gas-phase dissociative ionization e⁻ + AsCl2(OtBu) → AsCl(OtBu) + Cl⁺ + 2 e⁻ | r2SCAN-D4//ωB97X-D3(BJ) (remark: not checked against measurements) | thermochemical reaction threshold ΔE(0 K) 16.35 eV
amorphous InGaZnO4 of low density (5.24 g/cm³), O atom (bonded to 2 Ga and 1 Zn; 2.59 Å from the defect) at an O vacancy holding one H (charge -1; as H on metal; the missing O was bonded to 2 Ga and 1 Zn; nearest metals Ga at 1.7 Å, Ga at 1.8 Å, Zn at 3.1 Å, Zn at 3.3 Å and In at 3.4 Å) | LAK on r2SCAN geometries (remark: such values missed their lab check; a learned potential made the glass; metals trap two of the electrons, and in HSE06 such forms are almost never as stable as charge +1) | nuclear quadrupole coupling constant C_Q of ¹⁷O 4.67 MHz
CH$_{3}$CH$_{2}$CH$_{2}$CH$_{2}$(ads) on Al$_{3}$Ti(110) with Al termination | rev-vdW-DF2 | net atoms-in-molecules (AIM) charge of the adsorbate -0.74 e | work function change upon adsorption at one adsorbate per 1.4 nm² -0.01 eV | highest harmonic wavenumber of the adsorbate 2995 cm⁻¹
β-Si$_{3}$N$_{4}$(0001) (6.0 NH$_{2}$/nm², 6.0 NH/nm²), C atom (in C4H8O; bonded to 3 H and C) of reacted butanal (turned into C4H10NO (with NH2 from the slab, on Si)), adsorbate coverage of 0.67 per nm² | PBEsol ΔSCF on r2SCAN+rVV10 geometries (remark: its lab check passed, but had no case like this; other products may be lower) | C 1s XPS binding energy referred to the vacuum level of the surface before adsorption and calibrated to a single measured peak 289.58 eV
a free-standing (111) film of 2 cation layers cut from monoclinic (P21/c) HfO2, in-plane lattice relaxed, with areas as cut, bare | r2SCAN+rVV10 (remark: not checked against measurements; the film left that phase as it relaxed, and what it became depends on the search) | effective coordination number in cation layer 1 from the surface, averaged over both faces 6.9
N vacancy close to the Si$_{3}$N$_{4}$/Al$_{0.25}$Ga$_{0.75}$N interface for the two polar orientations of Al$_{0.25}$Ga$_{0.75}$N, Al$_{0.25}$Ga$_{0.75}$N(000-1)/a-Si$_{3}$N$_{4}$, N face, interface 2, 1.8 Å into a-Si$_{3}$N$_{4}$, site coordinated by 3 Si | HSE06 (remark: one site in one model) | total spin magnetisation in charge state +2 1 μ_B | shortest Si-Si distance across the vacancy in charge state +2 4.37 Å | highest Hirshfeld atomic spin density, on Si, q = +2 0.61 μ_B
free pair of neutral lutetium and iridium atoms, lowest state found, impact parameter b = 0, vs. E$_{cm}$ | scalar-relativistic LDA (remark: not checked against measurements) | closest-approach distance at 300 eV 0.974 Å | closest-approach distance at 1000 eV 0.755 Å | closest-approach distance at 3000 eV 0.576 Å
Mo (space group Im-3m), free-standing (110) slab, 1.12 nm thick,, thickness 5 ML, temperature 300 K, current direction [001] | RPBE on rescaled r2SCAN geometries (remark: not checked against measurements) | width-normalized ballistic conductance 19.8 G₀/nm | Sharvin conductance per unit area 1.37 ×10¹⁵ S/m² | ballistic G/A as a fraction of the bulk value 1.10 | σ/σ$_{bulk}$ in the constant relaxation time approximation with τ = τ$_{bulk}$ 0.934